First-principles data

compound, space group, system, theory, remark, ΔE_sub [eV]
tetragonal Au₅In, P4/mmm, "Zn incorporated on the Au sublattice (Zn_Au) (next to 9 Au and 1 In), 1 of 20 replaced", DFT-PBEsol, -, -0.33
rhombohedral Ca₄NiO₆, R-3c, "Pd incorporated on the Ni sublattice (Pd_Ni), 1 of 4 replaced", DFT-PBEsol, -, 0.74
trigonal HfNbSn₂S₈, P3m1, "Br incorporated on the S sublattice (Br_S) (site 7 of 8), 1 of 24 replaced", r²SCAN+D3(BJ), "doubtful: the cells may differ in a second way, such as a distortion that only some of them made, so their differences needn't come from the stated change", 0.32
NaLaS2O8, P-1, "Sr substituting for La, 1 in 4", DFT (r2SCAN), -, 4.07
tetragonal Nb₂IrRh, P4/mmm, "Hf incorporated on the Nb sublattice (Hf_Nb), 1 of 16 replaced", hybrid DFT (HSE06), -, -0.62
orthorhombic Ni₅CuGe₂, Pbam, "Al incorporated on the Ge sublattice (Al_Ge), 1 of 8 replaced", MACE-MPA-0 (machine-learned potential), -, -0.73
Y2Pd4CuGa3, C222, "Ag substituting for Pd (site 2 of 3), 1 in 12", hybrid DFT (HSE06), -, 1.57
monoclinic ordered PbS₀.₆₂₅Se₀.₃₇₅, Pm, "As incorporated on the S sublattice (As_S) (site 2 of 5), 1 of 10 replaced", DFT (LDA), doubtful: it includes the strain energy of another functional's geometry, 1.63
monoclinic RhAgTe₄, P2/m, "Cu incorporated on the Ag sublattice (Cu_Ag), 1 of 4 replaced", hybrid DFT (HSE06), doubtful: it includes the strain energy of another functional's geometry, -0.19
rhombohedral HfGe₄SiN₈, R3m, "P incorporated on the N sublattice (P_N) (next to 1 Si), 1 of 32 replaced", MACE-MPA-0 (machine-learned potential), -, 2.71
triclinic Mo₂RuSe₄, P-1, "S incorporated on the Se sublattice (S_Se) (site 4 of 4), 1 of 16 replaced", r²SCAN+D3(BJ), -, -0.43
triclinic Nb₂MoO₈, P1, "Sn incorporated on the Nb sublattice (Sn_Nb) (site 2 of 2), 1 of 6 replaced", DFT (r2SCAN), doubtful, 6.10
tetragonal Sc₄Co₃Zn, P4/mmm, "Cd incorporated on the Zn sublattice (Cd_Zn), 1 of 4 replaced", r²SCAN+rVV10, doubtful: it includes the strain energy of another functional's geometry, 0.23
orthorhombic K₂NaFeO₃, Cmme, "As incorporated on the O sublattice (As_O) (next to 1 Fe), 1 of 12 replaced", r²SCAN+rVV10, -, 4.43
Y2RhSi2, C2/m, "Ag substituting for Rh, 1 in 6", DFT (r2SCAN), -, 1.86
orthorhombic Ag₂CdGeS₄, Pna2₁, "Au incorporated on the Cd sublattice (Au_Cd), 1 of 4 replaced", r²SCAN+SOC, -, 2.20